First-principles data

formula  space group  functional  width of the hyperbolic region [eV]  interband ε2 averaged over 800–2500 nm
BaAu4Al4  P4_2/nmc  r²SCAN  0.00  43